DFT results

With r2SCAN+U, we obtain for Zn8Fe4(NO4)(PO4)7 (space group No. 1) a density ρ of 4.00 g/cm3 and a formation energy ΔE_cp relative to the most competing phases of 100 meV atom⁻¹.

With DFT-r2SCAN, we obtain for T2-MgAl2C2 (space group No. 164) a density ρ of 2.99 g/cm3, a formation energy ΔE_cp relative to the most competing phases of -38 meV atom⁻¹ and a cohesive energy (E_coh) of 5.02 eV/atom.

With DFT-r2SCAN, we obtain for YSc15Ge32 (space group Cm) a calculated energy band gap of 0.0 eV.

Calculations on CdGeN2 (space group No. 26) with DD-RSH-CAM with spin-orbit coupling yield a calculated energy band gap of 1.7 eV.

With DFT-r2SCAN, we obtain for BaAl2Ge2 (space group No. 164) a density ρ of 4.51 g/cm3, a formation energy ΔE_cp relative to the most competing phases of 17 meV atom⁻¹, a cohesive energy (E_coh) of 3.88 eV/atom and a total density of states (TDOS) at E_F of 0.07 per eV per atom.

With r2SCAN+rVV10, we obtain for Y2Mg2Os (space group No. 139) an E_f of -0.2 eV/atom.

With DFT-r2SCAN, we obtain for Bi15Mg32TaO72 (space group P3) an E_f of -2.1 eV/atom.

Calculations on Cu8Ga7RuO16 (space group No. 1) with DFT-r2SCAN yield an E_f of -1.2 eV/atom.